DFT results

[DFT-HSE06] MnCo2Pd (P3m1, no. 156): net moment = 2.11 μB/atom
[PBEsol+DMFT] LaY2Co4Pb2 (C2/m, no. 12), same cell size and shape as LaY2Co4Ga2: theoretical band gap = 0.00 eV
[DFT-r2SCAN] InGaB2N4 (P3m1, no. 156) (remark: doubtful): mean electronic relative permittivity = 6.183, long-wavelength refractive index (mean over directions) = 2.487
[DFT-r2SCAN] ScTaO4 (P2_1, no. 4), [100]–[010] shear strain: +4.5%: mean electron mass = 2.31 m_e
[B1WC] RbCuF6 (R-3, no. 148): volume = 15.3 Å³/atom
[WC] Cd5STe4 (R-3m, no. 166): density of states within about 0.2 eV of the Fermi level = 0.378 states/eV per atom
[r²SCAN+D3(BJ)] delta-VPO5, +2% [001] uniaxial strain, lateral dimensions fixed: mean electron mass = 2.90 m_e
[DFT-HSE06] BaSrPt2Sn6 (Amm2, no. 38): volume = 26.5 Å³/atom
[optPBE-vdW] MoPt2Se5Te (Cm), +1.5% uniaxial strain along [010] (remark: doubtful: the gap is so narrow that the bands may be crossed or inverted): theoretical band gap = 0.13 eV
[WC] BaSrCrNbO6 (F-43m), spins ferromagnetic: theoretical band gap = 0.72 eV
[DFT-r2SCAN] Ca8InN4 (R-3m, no. 166) (remark: doubtful: the average over energy may be far from the value at the Fermi level itself, and can even change the other way): density of states within about 0.4 eV of the Fermi level = 0.374 states/eV per atom
[DFT-PBEsol] Zn8SSe7 (P3m1, no. 156): mean electron mass = 0.11 m_e
[HISS] Nb6Cr5Ni (Immm, no. 71): density of states within about 0.4 eV of the Fermi level = 0.561 states/eV per atom
[DFT-r2SCAN] NiPtAu2Ag4 (Pm, no. 6), (001) biaxial strain, ε∥ = +3%, ε⊥ = 0: mean distance to the nearest neighbour = 2.809 Å, shortest distance from Au to its first shell of neighbours = 2.741 Å, longest distance from Au to its first shell of neighbours = 2.989 Å
[PET-OMat-S+D3(BJ) (machine-learned potential)] PbH3Cl (Cmc2_1, no. 36): bulk modulus = 11 GPa
[DFT-HSE06] ZrV2Se4 (Cm, no. 8): net moment = 0.00 μB/atom
[PBEsol+DMFT] CrPt2 (I4/mmm): largest lasting moment of a d shell in the paramagnet = 1.343 μB, largest instantaneous moment of a d shell = 2.471 μB, mass enhancement of the quasiparticles = 2.103
[DFT-r2SCAN] Hf2NbSi2Ge (Cmmm, no. 65): theoretical band gap = 0.00 eV
[DFT-PBEsol] TiMoCN (R3m, no. 160): density of states within about 0.2 eV of the Fermi level = 0.386 states/eV per atom, mean Fermi velocity = 5.271 10⁵ m/s
[DFT-HSE06] Mo4IrRhCo2 (P4/mmm, no. 123): volume = 13.5 Å³/atom
[DFT-PBEsol] Fe9Al2Ga (C2/c, no. 15): net moment = 1.46 μB/atom
[PET-OMat-S (machine-learned potential)] FeAuSb4 (P2/m), +1.5% biaxial strain in the (001) plane: volume = 24.2 Å³/atom
[DFT-HSE06] Ir7In (Fm-3m) (remark: doubtful: it includes the strain energy of another functional's geometry): energy of formation = -0.03 eV/atom
[PET-MAD-S 1.6 (machine-learned potential)] Ga6AlN3As4 (Imm2, no. 44): elastic Debye temperature = 414.4 K